Computed values

Formula & Space group & System & Theory & Remark & ²⁹Si Fermi contact term [MHz] & ²⁹Si anisotropic hyperfine parameter b (with A∥ = a + 2b) [MHz] \\
\hline
diamond cubic Si & Fd-3m & Pt on Si's site next to interstitial Li, charge 0, spin 1/2, about C1 symmetry, nucleus: Si with 1 Pt at 2.34 Å, 3 Si at 2.37 to 2.38 Å and 1 Li at 2.66 Å, 2.34 Å from the atom with the most spin & HSE06 & the ground state is unsure; rough, as it's sensitive to the k-mesh; the isotropic part lacks core polarization & 26.0 & 1.36 \\
β-Si3N4 & - & boron-silicon pair (B_Si–Si_N), charge +1, spin 1/2, on the N site with 3 Si at a mean 1.73 Å, about C1 symmetry, nucleus: Si with 4 N at 1.71 to 1.86 Å, 2.83 Å from the atom with the most spin & DD-PBE0 on HSE06 geometries & the isotropic part lacks core polarization & -15.8 & -1.28 \\
4H-SiC & - & sulfur dopant on a carbon site (S_C), 4H polytype, charge +1, spin 1/2, on the hexagonal site of C, about Cs symmetry, nucleus: Si with 4 C at 1.88 to 1.89 Å, 2.71 Å from the atom with the most spin, mean of 2 alike & DD-PBE0 on HSE06 geometries & rough, as it's sensitive to the k-mesh; the isotropic part lacks core polarization & -19.3 & -1.52 \\